Calculations on Ga3Pt5 (space group Pbam) (-2% [001] uniaxial strain) with DFT-r2SCAN yield a longest distance from Ga to its first shell of neighbours of 3.100 Å and a mean transverse strain of 0.937 %.